First-principles data

Within r2SCAN+rVV10, Cr2SnTe5 (#194) is found to have a magnetic moment of 0.00 μ_B/atom. Within r2SCAN+U, kieserite-type FeSO4·H2O is found to have a magnetic moment of 0.00 μ_B/atom. Within HSEsol, BaSb2Te4 (#62) is found to have a magnetic moment of 0.00 μ_B/atom. Cu4PdO5 (#84) was studied in HSE06, where its magnetic moment equals 0.00 μ_B/atom. Within r2SCAN+rVV10, AuCAs (#147) is found to have a magnetic moment of 0.00 μ_B/atom. ZnZrN2 (#33) was studied in r2SCAN, where its magnetic moment equals 0.00 μ_B/atom. V4Si (#167) was studied in r2SCAN, where its magnetic moment equals 0.00 μ_B/atom. W3Ru3Cd (Cm) was studied in r2SCAN, where its magnetic moment equals 0.00 μ_B/atom. Within r2SCAN, SnGeSi2 (P-3) is found to have a magnetic moment of 0.00 μ_B/atom. Within r2SCAN, PtCdIn2 (#63) is found to have a magnetic moment of 0.00 μ_B/atom. CoPd4Sb2 (#185) was studied in r2SCAN+rVV10 (remark: the magnetic order is undecided), where its magnetic moment equals 0.00 μ_B/atom. Fe2ZnGa (#123) was studied in r2SCAN, where its magnetic moment equals 0.00 μ_B/atom. Within r2SCAN+U, NbW3O8 (#69) (remark: the magnetic order is undecided) is found to have a magnetic moment of 0.08 μ_B/atom. CrIr2Ag (#123) was studied in r2SCAN, where its magnetic moment equals 0.14 μ_B/atom. K2ReCl2F4 (#136) was studied in r2SCAN (remark: the magnetic order is undecided), where its magnetic moment equals 0.00 μ_B/atom. MgGeBi2 (#122) was studied in r2SCAN+rVV10, where its magnetic moment equals 0.00 μ_B/atom. Within r2SCAN+U, Sr2YCoO5 (#9) is found to have a magnetic moment of 0.00 μ_B/atom. Within r2SCAN, Sc4B3Bi (#12) (remark: the magnetic order is undecided) is found to have a magnetic moment of 0.00 μ_B/atom. Within r2SCAN, Y2Zr2O7 (P-1) is found to have a magnetic moment of 0.00 μ_B/atom. Within r2SCAN+rVV10, Ag2MnSe3S (P1) is found to have a magnetic moment of 0.06 μ_B/atom. Ni2InAlO5 (#63) was studied in r2SCAN+U, where its magnetic moment equals 0.00 μ_B/atom. Within r2SCAN, Sr2CoSe4 (#62) is found to have a magnetic moment of 0.00 μ_B/atom. MgMnFeS3 (#1) was studied in r2SCAN+rVV10 (remark: the magnetic order is undecided), where its magnetic moment equals 0.11 μ_B/atom. MnAl3N4 (P-4m2) was studied in r2SCAN, where its magnetic moment equals 0.00 μ_B/atom. Within r2SCAN, BaZn4O5 (C2) is found to have a magnetic moment of 0.00 μ_B/atom. Within r2SCAN, Cu2PtZrO5 (#62) is found to have a magnetic moment of 0.00 μ_B/atom. Within optB86b-vdW, Be2PdI6 (#12) is found to have a magnetic moment of 0.00 μ_B/atom. Within r2SCAN+rVV10, TiRuTeO7 (#20) is found to have a magnetic moment of 0.00 μ_B/atom. Ba2AsI (#166) was studied in r2SCAN, where its magnetic moment equals 0.00 μ_B/atom. Ti6Ni5Ga (P-1) was studied in r2SCAN (remark: the magnetic order is undecided), where its magnetic moment equals 0.22 μ_B/atom. Zr2SiN4 (Pbam) was studied in r2SCAN, where its magnetic moment equals 0.00 μ_B/atom. Hg3O2(BF4)I2 (#14) was studied in r2SCAN+rVV10, where its magnetic moment equals 0.00 μ_B/atom.